DFT results

Crystal & Symmetry & Functional & Result \\
\hline
MgAl$_{2}$GeN$_{4}$ & I$\bar{4}$2m & GW (G₀W₀@r2SCAN) & theoretical bandgap 5.4 eV \\
UTeO$_{5}$ (uranyl tellurite) & Pbcm & r2SCAN+rVV10 shifted to the HSE06 gap & absorption threshold for vertical transitions at α = 1 μm⁻¹ 4.14 eV; theoretical onset–gap separation (E$_{onset}$ − E$_{gap}$) 0.19 eV; absorption threshold for vertical transitions at α = 10 μm⁻¹ 4.34 eV; coefficient of direct absorption for 589 nm light 0.00 per μm; ideal solar cell efficiency η (thickness L = 0.5 μm, direct absorption) 0.0 % \\
SrAu$_{9}$Al$_{3}$ & C2/m & r²SCAN & mean net atomic charge of Sr from Bader analysis 1.47 e; mean net atomic charge of Au from Bader analysis -0.79 e; mean net atomic charge of Al from Bader analysis 1.88 e \\
Cs$_{2}$ZnPdF$_{6}$ & Fm$\bar{3}$m & r²SCAN & ΔH$_{f}$ -2.4 eV/atom \\